DFT results

Formula	Space group	System	Theory	Work function [eV]
PdCuSn(001) slab	I4/mmm	slab thickness = 20.3 Å	r2SCAN+SOC	4.53
La3Au2As4	-	thin (010)-oriented layer, ~8 Å thick, indexed on the ordered crystal's axes, outermost As replaced by Sb	HSE06	4.31